MACE-MPA-0 (machine-learned potential) predicts that tetragonal HfCa4Ba2O8 (I4/mmm, No. 139) has a Voigt–Reuss–Hill shear modulus of 44.66 GPa, a Hill Young's modulus E_H of 114.3 GPa, a maximum phonon frequency at Γ (simulation cell) of 570.9 1/cm, an isotropic Poisson ratio (VRH) of 0.280, a polycrystalline P-wave velocity of 5.571 km s⁻¹ and a transverse acoustic velocity v_T in polycrystalline form of 3.081 km s⁻¹.
PET-OMat-S (machine-learned potential) predicts that CaPdNiP2 (I-4m2) has a stiffness matrix element C44 of 61.51 GPa, an isotropic Poisson ratio (VRH) of 0.309, a polycrystalline P-wave velocity of 5.624 km s⁻¹, a transverse acoustic velocity v_T in polycrystalline form of 2.959 km s⁻¹ and a Debye temperature (elastic) of 393.2 K.